DFT results

According to transition-state theory on RPBE with r²SCAN+rVV10's prefactor, one adsorbed Ir atom at a B-type step (triangular microfacet) of Ir(111) with an alternating Ir–Si step edge (remark: the same calculation in r2SCAN+rVV10 missed its lab check on barriers; the adatom is metastable, as it's lower once it enters or rearranges the surface; the added element's arrangement is assumed; the prefactor is assumed, and may be tenfold off) has a rate per path of descending the step by exchange (25 °C) of 190000 s⁻¹, a rate per path of descending the step by exchange (100 °C) of 5.2e+06 s⁻¹, a rate per path of descending the step by exchange (250 °C) of 2.3e+08 s⁻¹ and a rate per path of descending the step by exchange (400 °C) of 1.9e+09 s⁻¹.
At the transition-state theory on PBEsol level, one adsorbed Rh atom at a B-type step (triangular microfacet) of Rh(111) with an alternating Rh–In step edge (remark: the same calculation in r2SCAN+rVV10 missed its lab check on barriers; the adatom is metastable, as it's lower once it enters or rearranges the surface; the added element's arrangement is assumed; the prefactor is assumed, and may be tenfold off) shows a rate per path of descending the step by exchange (25 °C) of 1.9e+08 s⁻¹, a rate per path of descending the step by exchange (100 °C) of 1.2e+09 s⁻¹, a rate per path of descending the step by exchange (250 °C) of 1.1e+10 s⁻¹ and a rate per path of descending the step by exchange (400 °C) of 3.5e+10 s⁻¹.
According to transition-state theory on PBEsol with r²SCAN+rVV10's prefactor, the isolated Ir adatom on Cu(111) at an A step (square microfacet) (remark: the same calculation in r2SCAN+rVV10 missed its lab check on barriers; the adatom is metastable, as it's lower once it enters or rearranges the surface; the prefactor is assumed, and may be tenfold off; only a scale, as the barrier is under 3 kT) has a rate per path of descending the step by exchange (25 °C) of 8.1e+11 s⁻¹, a rate per path of descending the step by exchange (100 °C) of 9.8e+11 s⁻¹, a rate per path of descending the step by exchange (250 °C) of 1.2e+12 s⁻¹ and a rate per path of descending the step by exchange (400 °C) of 1.4e+12 s⁻¹.
According to transition-state theory on r²SCAN+rVV10 with PBEsol's prefactor, a single Ru adatom at an A step (with a square microfacet), with Sb in every third site of its edge, of Ru(0001) (remark: this method missed its lab check on barriers; the adatom is metastable, as it's lower once it enters or rearranges the surface; functionals disagree on its spin; the slab's magnetism may be an artefact; the added element's arrangement is assumed; the prefactor is assumed, and may be tenfold off) has a rate per path of descending the step by exchange (25 °C) of 1.1e+06 s⁻¹, a rate per path of descending the step by exchange (100 °C) of 2.2e+07 s⁻¹, a rate per path of descending the step by exchange (250 °C) of 6.6e+08 s⁻¹ and a rate per path of descending the step by exchange (400 °C) of 4.4e+09 s⁻¹.